DFT results

| formula | space group | case | functional | remark | result |
|---|---|---|---|---|---|
| 4H-carborundum | - | rhenium substitutional on silicon, Si(k) site, total magnetization 1 μ_B (q = +2) and 2 μ_B (q = +1) | DD-r2SCAN | such values missed their lab check | vertical emission energy if radiative (electron capture at charge +2) 2.91 eV; vertical photoionization energy (hole release from charge +2) 0.59 eV |
| monoclinic hafnium(IV) oxide | P2_1/c | fluorine–hydrogen complex (F_O–H_i), O site with 4 Hf ligands, mean bond length 2.20 Å, net spin moment 1 μB when the charge is -1 and 0 μB when it is -2, metastable geometry at charge -1 | r2SCAN | it has rearranged away from the named sites; one charge is never the lowest (negative U); the host also self-traps holes; such energies were too low in their lab check | vertical emission energy if radiative (hole capture at charge -2) 3.59 eV |
| diamond cubic Si | Fd-3m | As on Si's site next to interstitial C, net spin 1 μB at charge 0 and 0 μB at charge -1 | r2SCAN | it has rearranged away from the named sites; such energies were too low in their lab check | vertical emission energy if radiative (electron capture at charge 0) 0.12 eV; vertical photoionization energy (electron release from charge -1) 0.28 eV; vertical emission energy if radiative (hole capture at charge -1) 0.50 eV; vertical photoionization energy (hole release from charge 0) 0.65 eV |
| β-trisilicon tetranitride | - | arsenic substitutional on silicon, total magnetic moment 1 μB for q = 0 and 0 μB for q = -1, metastable configuration at q = -1 | HSE06 | one charge is never the lowest (negative U); such energies were too low in their lab check | vertical emission energy if radiative (electron capture at charge 0) 1.06 eV; vertical photoionization energy (electron release from charge -1) 3.79 eV; vertical emission energy if radiative (hole capture at charge -1) 1.98 eV; vertical photoionization energy (hole release from charge 0) 4.70 eV |
| α-quartz silicon(IV) oxide | - | beryllium substitutional on silicon, N↑ − N↓ equivalent to 1 μB at q = +1 and 0 μB at q = 0 | HSE06 | the same atoms are lower as another defect; the spin is unsure; such energies were too low in their lab check | vertical emission energy if radiative (electron capture at charge +1) 5.75 eV; vertical photoionization energy (hole release from charge +1) 2.07 eV |